Calculated properties

harmonic transition-state theory on rev-vdW-DF2 run on reaction Ru(tmm)(CO)* → Ru(tmm)* + CO* on Ru(10-15), tmm: trimethylenemethane (remark: this method missed its lab check on barriers) finished: log10 of the forward rate constant in s⁻¹ at 200 °C = 10.4, log10 of the forward rate constant in s⁻¹ at 300 °C = 10.9, log10 of the forward rate constant in s⁻¹ at 400 °C = 11.2, log10 of the backward rate constant in site⁻¹ s⁻¹ at 300 °C and unit coverages = 10.4
harmonic transition-state theory on RPBE//rev-vdW-DF2 run on *BF3 → *BF2 + *F over Mo(111) finished: log10 of the forward rate constant in s⁻¹ at 200 °C = 10.7, log10 of the forward rate constant in s⁻¹ at 300 °C = 11.2, log10 of the forward rate constant in s⁻¹ at 400 °C = 11.5, log10 of the backward rate constant in site⁻¹ s⁻¹ at 300 °C and unit coverages = 9.9, log10 of the probability of reaction per surface impingement from the gas at 300 °C = -0.8